Calculated properties

compound & space group & case & theory & remark & result & expt. \\
\hline
h-BN & P6$_{3}$/mmc & magnesium–nitrogen defect pair ($\mathrm{Mg_{B}}$–$\mathrm{N_{B}}$), at the measured lattice, charge 0, C1 symmetry & RPBE & - & nitrogen–nitrogen bond distance (shortest in the defect centre) 1.327 Å & - \\
gas-phase ligand exchange Hf(N(CH3)2)4 + Zn(C2H5)2 → Hf(N(CH3)2)3(C2H5) + Zn(N(CH3)2)(C2H5) & - & - & ωB97M-V//ωB97X-D3(BJ) & not checked against measurements & H(products) − H(reactants) at 298 K 70.5 kJ/mol; reaction Gibbs energy Δ$_{r}$G at 100 °C and 1 bar 65.6 kJ/mol; reaction Gibbs energy Δ$_{r}$G at 200 °C and 1 bar 63.9 kJ/mol; reaction Gibbs energy Δ$_{r}$G at 300 °C and 1 bar 62.0 kJ/mol; reaction Gibbs energy Δ$_{r}$G at 400 °C and 1 bar 60.1 kJ/mol & - \\
Al(CH3)ClF adsorbed on Al/Ru-terminated RuAl(110) & - & - & r2SCAN+rVV10//rev-vdW-DF2 & the same calculation in rev-vdW-DF2 missed its lab check; the slab's lower magnetic state isn't used & adsorption energy, with more negative values meaning stronger binding -2.20 eV; E$_{f}$ [Al(s)/CH$_{4}$(g)/HCl(g)/HF(g)/H$_{2}$(g) references] -3.99 eV & - \\
gallium arsenide (GaAs) & - & gallium-site silver ($\mathrm{Ag_{Ga}}$), in its lowest form at each charge & r2SCAN & - & (1−/2−) thermodynamic transition level above the valence band edge 0.45 eV; pressure dependence of the (-1/-2) level above E$_{V}$, d(E$_{T}$ − E$_{V}$)/dP 10 meV/GPa; ∂(E$_{CBM}$ − ε(-1/-2))/∂P 101 meV/GPa & GaAs (F-43m): defect level above the valence band 0.238 eV (for Ag, acceptor, second of two levels) \\
adsorbate-free β-phase Mo$_{2}$N(001) & - & ordered monolayer of the carboxylic acid C5H10O2 (R-COOH → RCOO* + ½ H2, R = butyl), 3.69 molecules per nm², 2 per cell & rev-vdW-DF2 & this kind of calculation missed its lab check; r2SCAN+rVV10's magnetism here may be an artefact & monolayer thickness d between the uppermost atoms of the uncoated substrate and of the molecules, neglecting H 5.4 Å & - \\
Ta & Im$\bar{3}$m & interstitial F at the 1/2⟨111⟩ edge dislocation, Burgers vector 1/2⟨111⟩, line along ⟨112⟩, glide plane (110), one defect per 8.0 Å of line & PBEsol & the same calculation in r2SCAN missed its lab check & binding energy to the dislocation (positive = attractive) 0.95 eV & - \\
amorphous In-Zn mixed oxide with a molar In-to-Zn ratio of 2:1 & - & In atom (neighbours O at 2.06, 2.17, 2.17, 2.22 and 2.23 Å; H at 1.92 Å; nearest metal In at 2.97 Å; 1.92 Å from the defect) at interstitial H (charge -1; as H on metal; nearest metals In at 1.9 Å, In at 2.0 Å, In at 2.2 Å, In at 3.0 Å and Zn at 3.3 Å) & HSE06 on r2SCAN geometries & such values missed their lab check, which had only other elements; a learned potential made the glass; usually not the lowest form at this charge; includes a lasting rearrangement of the glass & C_Q(¹¹⁵In) -194 MHz; electric field gradient asymmetry parameter 0.32 & - \\
a single Al adatom on monolayer MoSe2 & - & unreacted with the surface & rev-vdW-DF2 & the same calculation in r2SCAN+rVV10 missed its lab check & adsorption energy relative to the isolated gas-phase atom (positive = exothermic) 1.36 eV & - \\
beta-Ga$_{2}$O$_{3}$ & C2/m & sulfur–hydrogen defect pair ($\mathrm{S_{O}}$–$\mathrm{H_{i}}$), on the O site with 3 Ga neighbours at a mean 1.91 Å, net spin 1 μB at charge +2 and 0 μB at charge +1 & HISS & one charge is never the lowest (negative U); the pair isn't bound at some charges; such values missed their lab check & vertical emission energy for radiative capture of an electron by the defect in charge state +2 2.91 eV; E$_{opt}$ (vertical), electron photoionization to the conduction band from charge +1 5.16 eV & - \\
unsupported ($\bar{1}$11) nanosheet comprising 6 cationic layers of m-ZrO$_{2}$ (P21/c) & - & with 2 H2O taken up on each face, doped with 1 Sr for Zr and 1 O vacancy per 44 Å² cell, dopants in the second cation layer & r2SCAN+rVV10 & not checked against measurements & ECN_av(Sr) 7.5; ⟨d$_{bond}$⟩ of Sr 2.476 Å; mean net atomic charge of Sr from Bader analysis 1.60 e; min. V_O–Sr spacing 3.67 Å; avg. bond-vector change (far from dopants) 0.02 Å & - \\
Si-C scission of Si(OH)$_{3}$-CH$_{2}$OH by HF$_{2}$⁻ in water, modelling a low-k film before or after plasma exposure & - & 3 further explicit waters, etchant at 1 mol/L, associative path & r2SCAN-D4/SMD//B3LYP-D4 & this method missed its lab check & relative Gibbs energy of the pre-reactive complex (25 °C, separated reactants as zero) 0.4 kJ/mol & - \\
gallium nitride (GaN) & - & manganese–hydrogen defect pair ($\mathrm{Mn_{Ga}}$–$\mathrm{H_{i}}$), charge 0, spin 5/2, about C3v symmetry, nucleus: N with 4 Ga at 1.99 to 2.00 Å and 1 Mn at 2.46 Å, 2.46 Å from the atom with the most spin & HSE06 & - & ¹⁴N principal hyperfine coupling constant (smallest in magnitude) 4.59 MHz; intermediate-magnitude principal value of the ¹⁴N hyperfine tensor 4.59 MHz; largest-magnitude principal value of the ¹⁴N hyperfine tensor 6.03 MHz; core spin-polarisation contribution to the ¹⁴N Fermi contact term -0.50 MHz & - \\
Ge & - & substitutional platinum impurity ($\mathrm{Pt_{Ge}}$), in its lowest form at each charge & DD-r2SCAN & the spin is unsure & Ω$_{rel}$ for q = -1 with E$_{F}$ at the valence-band maximum 0.0 Å^3; relaxation volume (charge state -1, electron reservoir at the CBM) -7.8 Å^3; minimum dE_f/dε over defect orientations for biaxial tensile strain in the (001) plane, q = -1, E$_{F}$ at the VBM -105 meV/%; (dE_f/dε_∥)_max over orientations, (001) biaxial strain, tension positive, q = -1, E$_{F}$ = E$_{VBM}$ 53 meV/%; minimum ∂E$_{form}$/∂ε over orientations, uniaxial tension along [110] with lateral relaxation, charge state -1, Fermi level at E$_{v}$ -95 meV/%; strain coefficient of the formation energy (tension positive) for uniaxial loading along [110] with free lateral relaxation, most positive over orientations, charge -1, Fermi level at E$_{V}$ 26 meV/% & - \\
the reaction SiH4* + I* → SiH3* + HI* on Si-terminated NbSi2(10-12) precovered with 5.2 I per nm² & - & 1.53 nm² cell & harmonic transition-state theory on RPBE//rev-vdW-DF2 & the layer rearranges into a higher form than its reference, and a lower one may exist; an adsorbed state may be short-lived; the barrier may be too high, as the path starts above the reactants' lowest state & 300 °C reverse rate constant per site at unit coverages, log10(k/s⁻¹) -4.1 & - \\
bare rutile GeO2(110) & - & reaction Ge* + 2 AlCl3(g) → [2 Al in Ge's place, with 2 Cl adsorbed]* + GeCl4(g) at a top Ge atom (originally bonded to 5 O), 1.43 nm² cell & RPBE//r2SCAN+rVV10 & not checked against measurements; sensitive to the slab's thickness; the new atom lies far from the old one's site & conversion-step reaction energy (negative = exothermic) -3.89 eV & - \\
amorphous Ga-Zn mixed oxide with a molar Ga-to-Zn ratio of 5:1 & - & H that isn't a hydroxyl's at an O vacancy holding one H (charge 0; with one electron trapped on metals) & HSE06 on r2SCAN geometries & not checked against measurements; a learned potential made the glass; such forms are almost never the stable ones; some sites may ionize in a larger cell; some sites aren't minima in HSE06 & A$_{iso}$(¹H) (avg. of 32 sites) 88 MHz; isotropic part of the hydrogen-1 hyperfine tensor (lowest of 32 sites) -1.0 MHz; maximum isotropic hfc constant for ¹H (32 sites) 266 MHz; standard deviation (1σ) of the ¹H isotropic hyperfine coupling constant over 32 sites 81 MHz; isotropic ¹H hyperfine constant averaged over the 5 sites coordinated by 1 Ga 24 MHz; isotropic ¹H hyperfine constant averaged over the 16 sites coordinated by 2 Ga 92 MHz & - \\